compound  symmetry  system  measured  theory  remark  hole mass (harmonic mean over directions) [m_e]
Al4PAs3  P3m1  -  -  DFT (LDA)  -  0.313
scandium indium gallium nitride ScInGaN3  P3m1, no. 156  -0.8% biaxial strain in the (10-10) plane  -  SCAN  doubtful  0.652
gallium arsenide (GaAs)  F-43m, no. 216  on the lattice of GaP  unstrained GaAs (F-43m): hole mass = 0.45 m_e (300 K)  PBEsol+SOC  -  0.118
TiSn2Si3O12  P2, no. 3  +2% biaxial strain in the (100) plane, other dimensions held  -  DFT (r2SCAN)  doubtful  6.162
calcium manganese oxide Ca3Mn2O7  Cmc2_1, no. 36  +3% uniaxial strain along [001]  -  DFT-PBEsol  doubtful  5.448
Hf3Si3N8  R3, no. 146  +3.38% shear strain between [0001] and [1-100]  -  revPBE  -  1.365
aluminum molybdenum oxide Al6MoO12  R-3, no. 148  +3.38% shear strain between [11-20] and [1-100]  -  DFT-PBEsol  doubtful  0.983
hexagonal lanthanum oxide  -  +1.5% biaxial strain in the (0001) plane  -  DFT-PBE  -  1.736
WMoSe2Te2  P-6m2, no. 187  +2.25% uniaxial strain along [1-100], other dimensions held  -  PBE+rVV10L  doubtful  1.030
HfZrGe2O8  C222, no. 21  -  -  DFT-PBE  doubtful  4.806
potassium tantalum niobium oxide K2TaNbO6  R3m, no. 160  +4.5% biaxial strain in the (0001) plane, other dimensions held  -  RPBE  doubtful  1.839
strontium hafnium zirconium oxide Sr2HfZrO6  Fm-3m, no. 225  -  -  revTPSS  doubtful  1.216